| compound | space group | case | method | mean lattice thermal conductivity at 300 K by the Boltzmann equation in r2SCAN, with one element's mass changed [W/(m K)] | lattice thermal conductivity in its best direction at 300 K by the Boltzmann equation in r2SCAN, with one element's mass changed [W/(m K)] | lattice thermal conductivity in its worst direction at 300 K by the Boltzmann equation in r2SCAN, with one element's mass changed [W/(m K)] | ratio of the best direction's lattice thermal conductivity to the worst's at 300 K by the Boltzmann equation in r2SCAN, with one element's mass changed | mean lattice thermal conductivity with one isotope of each element at 300 K by the Boltzmann equation in r2SCAN, with one element's mass changed [W/(m K)] | mean width of the phonons, as a share of their frequency, at 300 K by the Boltzmann equation in r2SCAN, with one element's mass changed [%] |
|---|---|---|---|---|---|---|---|---|---|
| orthorhombic Cd2 O3 Sr1 | Cmcm | temperature: 300, mass of: Sr, mass: 40.1 | Boltzmann equation in r2SCAN, with Sr's mass set to 40.1 | 4.91 | 8.14 | 3.17 | 2.57 | 4.94 | 6.14 |